GGA-PBEsol predicts that CaAg2Si2 (I4/mmm) (-1.2% biaxial strain parallel to (100)) has a density of states within about 0.2 eV of the Fermi energy of 0.270 states/eV per atom, an E_strain of 3.193 meV per atom and a mean in-plane stress σ∥ (positive = tensile) of -2.324 GPa.